Calculated properties

alpha-quartz SiO2 in P3221, Y_Si, charge +1, spin 1, about C1 symmetry, nucleus: Si with 4 O at 1.59 to 1.67 Å, 3.94 Å from the atom with the most spin
functional: DD-PBE0 on HSE06 geometries
remark: a lower, rearranged state exists; the isotropic part lacks core polarization
isotropic ²⁹Si hyperfine coupling a: 20.1 MHz
axial ²⁹Si hyperfine coupling b (A∥ = a + 2b): -0.57 MHz

periclase (MgO), P_O, net spin moment: 1 μB for charge 0, 0 μB for charge -1
functional: DD-r2SCAN
remark: such values missed their lab check
emission width at 0 K (electron capture at charge 0): 0.67 eV

BN in F-43m, Be_B, q = -1, without phonon-carrier scattering
functional: r2SCAN + T-matrix and Boltzmann transport
remark: this method missed its lab check on dopants that give free carriers; the defect's scattering is probably a little low
lattice thermal conductivity at 300 K (1e17 defects/cm³): 814 W/(m K)
lattice thermal conductivity at 300 K (1e18 defects/cm³): 813 W/(m K)
lattice thermal conductivity at 300 K (1e19 defects/cm³): 800 W/(m K)
lattice thermal conductivity at 300 K (1e20 defects/cm³): 704 W/(m K)
lattice thermal conductivity at 300 K (1e21 defects/cm³): 419 W/(m K)

Si22C22O33H66 model of organosilicate glass (SiCOH) with a methyl-to-silicon ratio of 1, reaction Si-CH3 + NH3 → Si-NH2 + CH4 of one molecule with one Si-CH3 bond, for one 1.84 Å Si–C bond selected for low transition-state energy, attacked Si coordinated by 3 O and 1 C, leaving C by 3 H and 1 Si, at 110°, 111° and 113° to the breaking bond
functional: transition-state theory on r2SCAN+rVV10
remark: not checked against measurements; the glass is a bond-switching model; no tunnelling or back reaction
log10 of the prefactor in s⁻¹ (including the zero-point term, 900 °C): 12.5

clean Al(110) surface after uptake of 1.1 I atoms/nm², 0.90 nm² surface cell
functional: RPBE//r2SCAN+rVV10
remark: r2SCAN+rVV10 missed its lab check on level shifts
work function: 4.14 eV
change in work function from the unmodified surface: 0.11 eV

an O vacancy near the interface of amorphous HfO2 on amorphous In3GaZn2O8, 5.5 Å into the amorphous In3GaZn2O8 from interface 2, at a site bonded to 1 Ga + 1 In + 1 Zn
functional: TASK
remark: one site in one model; a metastable level in HSE06; the glass itself may hold the carrier; the same calculation in HSE06 missed its lab check
transition level above valence band of amorphous In3GaZn2O8 (+1/0): 1.57 eV

gaseous MoHF, name: fluorohydridomolybdenum
functional: PBE0-D3(BJ)//ωB97X-D3(BJ)
remark: not checked against measurements
vertical ionization energy: 8.67 eV
adiabatic ionization energy: 8.57 eV
vertical electron affinity: 0.56 eV
adiabatic electron affinity: 1.26 eV
anion vertical detachment energy: 2.24 eV

zinc-blende SiGe in F-43m, vacancy of Si next to interstitial H, an ordered alloy, charge -1, spin 1, about C3v symmetry, nucleus: Ge with 4 Si at 2.40 to 2.42 Å, 4.09 Å from the atom with the most spin, mean of 6 alike
functional: PBEsol on HSE06 geometries
remark: the isotropic part lacks core polarization
isotropic ⁷³Ge hyperfine coupling a: -3.58 MHz
axial ⁷³Ge hyperfine coupling b (A∥ = a + 2b): -0.83 MHz

a single Ru adatom on Co(0001) with Ag in a quarter of its top layer
functional: transition-state theory on r2SCAN+rVV10 with RPBE's prefactor
remark: not checked against measurements; the added element's arrangement is assumed; the prefactor is assumed, and may be tenfold off
rate per path of exchange with a surface atom (25 °C): 1.5e-11 s⁻¹
rate per path of exchange with a surface atom (100 °C): 7.3e-07 s⁻¹
rate per path of exchange with a surface atom (250 °C): 0.16 s⁻¹
rate per path of exchange with a surface atom (400 °C): 150 s⁻¹

2H-MoSe2, Hf_Mo
functional: DD-RSH-CAM
zero phonon line (electron capture at charge -1): 0.69 eV
relaxation energy (electron capture at charge -1): 0.02 eV
emission peak if radiative (electron capture at charge -1): 0.68 eV
emission width at 300 K (electron capture at charge -1): 0.07 eV

gas-phase dissociative ionization e⁻ + 4-CF3C6H4NH2 → C7H4F3 (SMILES FC(F)(F)c1cc[c]cc1) + NH2⁺ + 2 e⁻, parent molecule: 4-(trifluoromethyl)aniline
functional: PBE0-D3(BJ)//ωB97X-D3(BJ)
thermochemical threshold energy at 0 K: 15.61 eV

the gas-phase dissociation SiH(NH2)3 → Si(NH2)3 + H
functional: r2SCAN-D4//ωB97X-D3(BJ)
remark: not checked against measurements
bond dissociation energy at 0 K: 3.82 eV

pseudomorphic Pt on Au(110)
functional: GGA-PBEsol
remark: the same calculation in r2SCAN+rVV10 missed its lab check on wetting; the program warned about an electronic state
binding energy per atom of the first monolayer against free atoms (positive if bound): 5.66 eV

gadolinium-doped wurtzite AlN (41.7% of cation sites), stress-free, Al28Gd20N48 SQS supercell, one configuration
functional: r²SCAN
remark: the same calculation in r2SCAN+rVV10 missed its lab check
electromechanical coupling kt²: 11.3 %

gas-phase dissociative ionization e⁻ + PH(tBu) → P(tBu)⁺ (rearranged) + H + 2 e⁻
functional: CCSD(T)//ωB97X-D3(BJ)
remark: not checked against measurements
thermochemical threshold energy at 0 K: 10.56 eV

bare Si(100), with buckled dimers (p(2×2)), surface Si atom (bonded to H and 3 Si; 0.2 Å below the adsorbate-free surface's top heavy atom) beside reacted HBr (split into Br (on Si) and H (on Si)), coverage 0.85 per nm²
functional: r2SCAN on r2SCAN+rVV10 geometries
remark: other products may be lower
Bader charge of Si (ground state): 0.74 e
Bader charge of Si (with the core hole, counting its charge): -0.68 e